DFT results

| Crystal | System | Theory | Remark | Result |
|---|---|---|---|---|
| unimolecular decomposition of TiI3(g) to TiI2(g) and I(g) | - | B2GP-PLYP-D3(BJ)//ωB97X-D3(BJ) | not checked against measurements | bond dissociation energy at 0 K 3.04 eV |
| amorphous Ta$_2$O$_5$ with 4.7×10¹⁴ OH/cm² | MoO2Cl2 adsorbed on a full inhibitor layer of ethanol (bound by EtOH + OH* → C2H5O* + H2O; 4.7 per nm²), 1.27 nm² supercell | HSE06-D3(BJ)//r²SCAN+rVV10 | not checked against measurements; one patch of a glass that a learned potential made; the slab has a lower form | molecular adsorption energy (negative if bound) -0.93 eV |
| S at the (10$\bar{1}$2)[1$\bar{2}$10] symmetric tilt grain boundary of hcp Ru | 0.69 nm² per solute atom | r²SCAN | not checked against measurements | free-surface segregation energy from a substitutional site in bulk Ru (negative if bound) (solute at its most stable site on either fracture surface) -4.80 eV |
| CH$_2$C(ads) → CH$_2$(ads) + C(ads) on Pt(111) | - | RPBE//rev-vdW-DF2 | - | activation barrier from the adsorbed reactant 2.11 eV |